DFT results

Q: What does rev-vdW-DF2 give for the reaction TiCpCl3* + SiCl3* → TiCpCl2* + SiCl4* on Si/Ti-terminated C54-TiSi2(131) (axes a < b < c) (remark: this method missed its lab check; only an estimate, as no saddle converged; the top lies below the separated reactants or products)?
A: The E_act vs. separately adsorbed reactants is 0.80 eV.

Q: What does r²SCAN+rVV10//rev-vdW-DF2 give for the reaction Ni(iPr-amd)* + H* → Ni* + HiPr-amd* on Al-terminated Ni2Al3(10-11) (HiPr-amd: N,N'-diisopropylacetamidine, iPr-amd: N,N'-diisopropylacetamidinate) (remark: the same calculation in rev-vdW-DF2 missed its lab check)?
A: The E_act vs. separately adsorbed reactants is 1.93 eV.

Task: estimate the RPBE//rev-vdW-DF2 result for the reaction Ru(CH2CHCHCH2)(PhEt)* + O* → Ru(CH2CHCHCH)(PhEt)* + OH* on Ru(0001) precovered with 7.5 O per nm² (1.59 nm² cell, PhEt: ethylbenzene) (remark: an adsorbate's ring lies on the surface, and has nearly left its metal; an adsorbed state may be short-lived; the barrier may be far too high, as the path may not begin at the reactant's lowest pose).
Answer: E_act vs. separately adsorbed reactants 2.12 eV

Q: What does rev-vdW-DF2 give for the reaction Al(C2H5)3* + NiCl2* → Al(C2H5)3Cl* + NiCl* on Al-terminated NiAl(100) (remark: this method missed its lab check; close to its periodic image, so may depend on the cell's size; the barrier may be far too high, as the path may not begin at the reactant's lowest pose; only an estimate, as no saddle converged)?
A: The E_act vs. separately adsorbed reactants is 0.43 eV.

Q: What does RPBE//rev-vdW-DF2 give for the reaction Mo(CH2CHCH2)Cp(CO)2* + H* → Mo(CH2CHCH2)(CO)2* + CpH* on Mo(321) precovered with 10.8 H per nm² (1.67 nm² cell) (remark: an adsorbate's ring lies on the surface, and has nearly left its metal; the barrier may be too high, as the path starts above the reactants' lowest state; a lower path, on which other bonds change too, may exist; the barrier may be too low, as DFT didn't follow the whole path; DFT didn't follow the whole path)?
A: The E_act vs. separately adsorbed reactants is 1.39 eV.

Q: What does r²SCAN+rVV10//rev-vdW-DF2 give for the reaction Co(acac)3* + H* → Co(acac)2* + Hacac* on Co/Si-terminated CoSi2(110) (Hacac: acetylacetone (enol), acac: acetylacetonate) (remark: the same calculation in rev-vdW-DF2 missed its lab check; only an estimate, as no saddle converged)?
A: The E_act vs. separately adsorbed reactants is 1.03 eV.

Q: What does r²SCAN+rVV10//rev-vdW-DF2 give for the reaction Cu(hfac)(cod)* + H* → Cu(cod)* + Hhfac* on Al/Cu-terminated θ-CuAl2(101) (Hhfac: hexafluoroacetylacetone (enol), cod: 1,5-cyclooctadiene, hfac: hexafluoroacetylacetonate) (remark: the same calculation in rev-vdW-DF2 missed its lab check; the saddle is only one stage's, and another may be higher; a lower path, on which other bonds change too, may exist; a much lower path may exist; DFT didn't follow the whole path)?
A: The E_act vs. separately adsorbed reactants is 2.72 eV.

Task: estimate the optB88-vdW//rev-vdW-DF2 result for the reaction Ti(CH3)2Cp2* + H* → Ti(CH3)2(Cp)* + CpH* on Si/Ti-terminated Ti5Si3(0001) (remark: the same calculation in rev-vdW-DF2 missed its lab check; the program warned about an electronic state; a much lower path may exist; only an estimate, as no saddle converged).
Answer: E_act vs. separately adsorbed reactants 1.96 eV

Task: estimate the rev-vdW-DF2 result for the reaction Ru(CH3CH(CH2)CH3)Cl(CO)3* + H* → RuCl(CO)3* + CH3CH(CH3)CH3* on Al/Ru-terminated RuAl(110) (remark: this method missed its lab check; a ligand is bound by another atom than usual; a much lower path may exist).
Answer: E_act vs. separately adsorbed reactants 1.65 eV

Q: What does optB88-vdW//rev-vdW-DF2 give for the reaction HCOOH* + F* → HCOO* + HF* on Rh(111) precovered with 9.9 F per nm² (1.01 nm² cell) (remark: the same calculation in rev-vdW-DF2 missed its lab check on clean surfaces' barriers; only an estimate, as no saddle converged)?
A: The E_act vs. separately adsorbed reactants is 0.57 eV.

Q: What does rev-vdW-DF2 give for the elementary reaction MoI4(ads) + SiH3(ads) → MoI3(ads) + SiH3I(ads) on Mo/Si-terminated tetr-MoSi2(110) (remark: this method missed its lab check)?
A: The E_act vs. separately adsorbed reactants is 0.52 eV.

Task: estimate the optB88-vdW//rev-vdW-DF2 result for the reaction Si2H6* + Cl* → SiH3SiH2* + HCl* on Si-terminated PtSi(011) (axes b < a < c) precovered with 6.3 Cl per nm² (1.58 nm² cell) (remark: the same calculation in rev-vdW-DF2 missed its lab check on clean surfaces' barriers; the layer rearranges into a higher form than its reference, and a lower one may exist; the barrier may be too high, as the path starts above the reactants' lowest state; the surface itself rearranges).
Answer: E_act vs. separately adsorbed reactants 1.64 eV